Calculated properties

Formula & Symmetry & System & Theory & Remark & Result \\
\hline
Pt2AuAl & P4/mmm & 197Au Mössbauer spectrum & r2SCAN & - & ΔE_Q(Au) 0.12 mm/s; EFG tensor eigenvalue V_zz for Au 1.11 ×10²¹ V/m²; Au-site field-gradient asymmetry parameter 0.00 \\
Gd3AuO6 & #2 & - & r2SCAN & - & EFG tensor eigenvalue V_zz for Au 13.3 ×10²¹ V/m²; Au-site field-gradient asymmetry parameter 0.48; Au NQCC (absolute value) 176 MHz; maximum gold nuclear quadrupole resonance (NQR) frequency 91.3 MHz \\
Y3ReC3 & Cmcm & - & r2SCAN & - & first-neighbor distance r(Re–C) 1.92 angstrom; first-neighbor distance r(Y–C) 2.44 angstrom \\
MnNiRhSn & I-4m2 & - & r2SCAN with spin–orbit coupling & - & magnetocrystalline anisotropy coefficient -0.28 MJ/m³; magnetocrystalline anisotropy energy -0.050 meV per magnetic atom \\
monolayer Bi2Se3 on 1T-TaSe2 & - & - & r2SCAN+rVV10 & - & vacuum level with the sheet relative to that without it 0.042 eV \\
TlAg2SrCl8 & #10 & - & r2SCAN+rVV10 shifted to the HSE06 gap & - & direct-transition absorption coefficient α(589 nm) 12 per μm \\
Ba2ZnN2 & #139 & interstitial barium (Ba_i), in the growth that favours it most & r2SCAN with HSE06 band edges & further charges may be stable & defect formation energy at the valence band maximum (q = +2) 0.70 eV; defect formation energy at the valence band maximum (q = +1) 1.93 eV; defect formation energy at the valence band maximum (q = 0) 3.20 eV \\
I41md TaP(001) on Fm-3m SrO(100) & - & - & r2SCAN+rVV10 & - & shortest interfacial contact distance 3.12 angstrom; interfacial dipole energy 1.04 eV \\
HfTi2ZnN & #123 & - & r2SCAN & - & ratio of bulk to shear moduli (K/G) 2.44 \\
SrCaPtZn & #38 & - & r2SCAN & - & EFG tensor eigenvalue V_zz for Pt -14.6 ×10²¹ V/m²; Pt-site field-gradient asymmetry parameter 0.59 \\
Lu2WO6 & #19 & manganese at the tungsten position (MnW), in the growth that favours it most & r2SCAN with HSE06 band edges & - & formation energy with the Fermi level at midgap 1.54 eV \\
Pt14AuIn & #38 & - & r2SCAN & - & EFG tensor eigenvalue V_zz for Au 13.5 ×10²¹ V/m²; Au-site field-gradient asymmetry parameter 0.64; Au NQCC (absolute value) 179 MHz; maximum gold nuclear quadrupole resonance (NQR) frequency 95.3 MHz \\
Nb2OsB2 & P4/mnc & 189Os Mössbauer spectrum & r2SCAN & - & Os quadrupole coupling constant -2.63 mm/s; EFG tensor eigenvalue V_zz for Os -3.69 ×10²¹ V/m²; Os-site field-gradient asymmetry parameter 0.00 \\
C6H4Cl2CoN2 & #62 & - & r2SCAN+rVV10 & - & θ_CW 27 K \\
MnHfSe3 & #40 & - & r2SCAN with spin–orbit coupling & - & Mn orbital magnetic moment (spin quantization axis along c) 0.015 μ_B; orbital magnetic moment of manganese with spins along [130] 0.017 μ_B \\
ordered AgAlTe1.5S0.5 & #5 & - & r2SCAN+rVV10 & - & single-axis rms displacement u_rms (Ag, 298 K) 0.173 angstrom; single-axis rms displacement u_rms (Al, 298 K) 0.115 angstrom; single-axis rms displacement u_rms (Te, 298 K) 0.121 angstrom; single-axis rms displacement u_rms (S, 298 K) 0.120 angstrom \\